Computed values

Task: estimate the HSE06 result for Na5GaO4 in P-4m2.
Answer: calculated direct gap Eg^dir 3.87 eV

Task: estimate the r²SCAN+U result for LiNi2AlO4 in Cmmm.
Answer: calculated direct gap Eg^dir 4.07 eV

Task: estimate the HSE06 result for HgCo2O4 in Fd-3m.
Answer: calculated direct gap Eg^dir 3.43 eV

Q: What does HSE06 give for K2LiAlP2 in Ibam?
A: The calculated direct gap Eg^dir is 2.98 eV.

Q: What does HSE06 give for ArTlTaCl6 in F-43m?
A: The calculated direct gap Eg^dir is 3.83 eV.

Q: What does HSE06 give for K2PdAs2 in Cmcm?
A: The calculated direct gap Eg^dir is 1.59 eV.

Task: estimate the HSE06 result for KNiF4 in P2_1/c.
Answer: calculated direct gap Eg^dir 3.14 eV

Q: What does r²SCAN+rVV10 give for Hf5Sn2S12 in C2/m?
A: The calculated direct gap Eg^dir is 0.92 eV.

Task: estimate the HSE06 result for BaTiF6 in R-3m.
Answer: calculated direct gap Eg^dir 6.95 eV, density 4.25 g/cm³ and energy above the convex hull of competing phases -97 meV/atom

Task: estimate the HSE06+D3 result for HgInAlTe4 in I-4.
Answer: calculated direct gap Eg^dir 1.90 eV, density 6.38 g/cm³ and energy above the convex hull of competing phases -6 meV/atom

Q: What does HSEsol give for KAu3S2 in P6_3/mmc?
A: The calculated direct gap Eg^dir is 1.76 eV, the density is 5.88 g/cm³ and the energy above the convex hull of competing phases is 60 meV/atom.

Q: What does HSEsol give for RbBiHf2O6 in R3?
A: The calculated direct gap Eg^dir is 5.09 eV and the energy above the convex hull of competing phases is 28 meV/atom.